Calculated properties

Task: estimate the PBEsol on HSE06 geometries result for the Mn_Ge defect in tetragonal GeO2 (charge -1, spin 2, about D2h symmetry, nucleus: O with 2 Ge at 1.85 to 1.87 Å and 1 Mn at 1.92 Å, 1.92 Å from the atom with the most spin, mean of 4 alike).
Answer: isotropic hyperfine interaction with the oxygen-17 nucleus 0.47 MHz, ¹⁷O dipolar hyperfine coupling T (A∥ = a_iso + 2T) -1.70 MHz, ¹⁷O quadrupole coupling constant 6.91 MHz and spin density integrated over the atom's Voronoi cell 0.042 electrons

Q: What does optB88-vdW//rev-vdW-DF2 give for the reaction SiH2I2* → SiHI2* + H* on Si-terminated IrSi(011) (axes b < a < c) precovered with 19.1 Ir per nm² (1.57 nm² cell) (remark: not checked against measurements; it may split as it lands; the surface itself rearranges; an adsorbed state may be short-lived)?
A: The energy change of the surface reaction, each species adsorbed on its own is -1.86 eV.